Computed values

| Compound | Space group | Case | Theory | Remark | Result |
|---|---|---|---|---|---|
| VB2 | No. 166 | - | GGA-PBEsol | without LO-TO splitting | highest phonon wavenumber at q = 0 (without LO–TO splitting) 1007 cm-1 |
| Pb2BeMgAs4 | No. 82 | - | PET-OMAD-S (machine-learned potential) | - | ΔE_f -0.02 eV atom⁻¹ |
| AlB3P2As2 | No. 156 | biaxial ε_∥ = -2%, (0001) plane | MN15-L | - | DOS within ~0.2 eV of E_F 0.187 states/eV per atom |
| cinnabar (HgS) | - | (0001)-plane biaxial strain: +3%, cell clamped out of plane | PET-OMAD-S+D3(BJ) (machine-learned potential) | - | E_strained − E_unstrained 8.125 meV per atom; ⟨σ_∥⟩ (tension positive) 1.812 GPa |